rev-vdW-DF2 predicts that 2H-TaS2 (space group P63/mmc) (+3% uniaxial strain along [11-20]) has a D(E) averaged from about 0.2 eV below to about 0.2 eV above EF of 0.797 states/eV per atom, a total energy per atom referenced to zero strain of 9.039 meV atom⁻¹ and an applied uniaxial stress (σ > 0 for tension) of 4.882 GPa. rVV10 predicts that AsTe (space group I4/mmm) has a D(E) averaged from about 0.2 eV below to about 0.2 eV above EF of 0.387 states/eV per atom and an average Fermi velocity of 11.27 10⁵ m/s. r2SCAN+D3(BJ)-ATM predicts that Zr3Mo (space group Cmmm) (on the lattice of Ta3Mo) has a D(E) averaged from about 0.2 eV below to about 0.2 eV above EF of 0.961 states/eV per atom. r2SCAN+rVV10 predicts that Ca2TaO4 (space group I4/mmm) (under 2 GPa) has a D(E) averaged from about 0.2 eV below to about 0.2 eV above EF of 0.341 states/eV per atom. HSE06 gives Ta2IrCo5 (space group Amm2) a D(E) averaged from about 0.2 eV below to about 0.2 eV above EF of 0.367 states/eV per atom. WC gives NbZrCN (space group R3m) a D(E) averaged from about 0.2 eV below to about 0.2 eV above EF of 0.343 states/eV per atom and an average Fermi velocity of 6.477 10⁵ m/s. LDA (VWN) predicts that TaNbV4 (space group F-43m) has a D(E) averaged from about 0.2 eV below to about 0.2 eV above EF of 1.556 states/eV per atom. PBEsol gives TiRhCu (space group C2/c) (+4.5% biaxial strain in the (010) plane, other dimensions held) a D(E) averaged from about 0.2 eV below to about 0.2 eV above EF of 0.553 states/eV per atom, a total energy per atom referenced to zero strain of 68.29 meV atom⁻¹ and a direction-averaged in-plane stress σip (positive for tension) of 15.88 GPa. PBEsol gives LaAg2GeSi (space group I4mm) ((001) plane strained biaxially by +1.2%) a D(E) averaged from about 0.2 eV below to about 0.2 eV above EF of 0.270 states/eV per atom, a total energy per atom referenced to zero strain of 2.723 meV atom⁻¹ and a direction-averaged in-plane stress σip (positive for tension) of 1.716 GPa. r2SCAN gives TaAl (space group P21/m) a D(E) averaged from about 0.2 eV below to about 0.2 eV above EF of 0.434 states/eV per atom, an average Fermi velocity of 4.684 10⁵ m/s, an intraband plasma frequency ωp (isotropic average) of 4.377 eV and an orientationally averaged ρλ figure of merit of 14.28 10⁻¹⁶ Ω m². LDA gives V2PdAsS4 (space group P-3m1) a D(E) averaged from about 0.2 eV below to about 0.2 eV above EF of 0.497 states/eV per atom. r2SCAN gives Ca2Ni3As (space group R-3m) (on the lattice of Ca2Rh3As) a D(E) averaged from about 0.2 eV below to about 0.2 eV above EF of 0.619 states/eV per atom. PBEsol+SOC predicts that Mn2FeZn (space group P4/mmm) has a D(E) averaged from about 0.2 eV below to about 0.2 eV above EF of 0.900 states/eV per atom, a highest spin moment of any atom of 2.364 μ_B and a magnitude of the largest atomic orbital magnetic moment of 0.014 μ_B. LDA predicts that Mg4ZnGa (space group P4/mmm) (remark: doubtful) has a D(E) averaged from about 0.2 eV below to about 0.2 eV above EF of 0.342 states/eV per atom. r2SCAN gives Cu a D(E) averaged from about 0.2 eV below to about 0.2 eV above EF of 0.283 states/eV per atom, an average Fermi velocity of 11.51 10⁵ m/s, a Hill-averaged shear modulus GH of 56.88 GPa, an E_Hill of 152.7 GPa, a C11 of 199.5 GPa and a C12 of 142.3 GPa. Experiment gives Cu (Fm-3m) a shear modulus of 44 GPa (approximate), a Young's modulus of 124 GPa (wire), a C11 of 170 GPa (fcc, single crystal, listed beside 0 K calculations) and a C12 of 121 GPa (single crystal, 300 K). TASK gives Ir2In2B (space group Immm) a D(E) averaged from about 0.2 eV below to about 0.2 eV above EF of 0.273 states/eV per atom.